First-principles data

- Sc3PtZn2 [P-3m1]: SOGGA11 average volume per atom 19 Å³/atom